Computed values

| formula | system | method | remark | Se 3d5/2 BE shift from Se with 2 bonded H neighbors in H₂Se vapor (WF of the adsorbate-free surface added) [eV] |
|---|---|---|---|---|
| clean (100) surface of TiN | Se atom (bonded to 2 H, and to Ti of the surface) of intact adsorbed H2Se, surface coverage 0.86 nm⁻² | RPBE ΔSCF on r2SCAN+rVV10 geometries | not checked against measurements | -3.04 |